{"compound": "tetragonal AgAlHg2S4", "space_group": "I-42m", "method": "GGA-PBEsol", "compression modulus [GPa]": 66}
{"compound": "rhombohedral BaCdO8S2", "space_group": "R-3", "method": "MACE-MPA-0 (machine-learned potential)", "compression modulus [GPa]": 45}
{"compound": "Zn3Al5", "space_group": "R-3m", "method": "MACE-MPA-0 (machine-learned potential)", "compression modulus [GPa]": 71}
{"compound": "orthorhombic BiO8SbSc2", "space_group": "Immm", "method": "MACE-MPA-0 (machine-learned potential)", "compression modulus [GPa]": 162}